Computed values

[DFT-HSE06] monoclinic ZrO2 (P21/c), Cl on O's site next to La on Zr's site, charge -1, spin 1/2, on the O site with 3 Zr at a mean 2.09 Å, about C1 symmetry, nucleus: O with 4 Zr at 2.11 to 2.38 Å, 2.13 Å from the atom with the most spin (remark: the sign means little, as η is near 1): quadrupole coupling eQVzz/h of ¹⁷O = 0.51 MHz, field-gradient asymmetry η = 0.90
[r2SCAN on HSE06 geometries] monoclinic HfO2, pair made of a copper interstitial and a barium dopant on a hafnium site, charge 0, spin 1/2, about C1 symmetry, nucleus: O with 1 Cu at 1.90 Å, 2 Hf at 2.02 to 2.13 Å and 1 Ba at 2.46 Å, 1.9 Å from the atom with the most spin: quadrupole coupling eQVzz/h of ¹⁷O = -4.57 MHz, net spin on the atom (in its Voronoi cell) = 0.100 electrons
[r2SCAN on HSE06 geometries] beta-Ga2O3 (C2/m), C on O's site next to Si on Ga's site, charge 0, spin 1/2, on the Ga site with 4 O at a mean 1.84 Å and the O site with 3 Ga at a mean 1.87 Å, about C1 symmetry, nucleus: O with 1 Si at 1.68 Å and 2 Ga at 2.05 to 2.15 Å, 2.81 Å from the atom with the most spin: quadrupole coupling eQVzz/h of ¹⁷O = -3.05 MHz, net spin on the atom (in its Voronoi cell) = 0.015 electrons
[r2SCAN on HSE06 geometries] HfSiO4 (I4_1/amd), pair made of a phosphorus dopant on a silicon site and a fluorine dopant on an oxygen site, charge -1, spin 1/2, about C1 symmetry, nucleus: O with 1 P at 1.78 Å and 2 Hf at 2.04 to 2.08 Å, 1.78 Å from the atom with the most spin (remark: this charge is never the stable one; the sign means little, as η is near 1): quadrupole coupling eQVzz/h of ¹⁷O = -2.98 MHz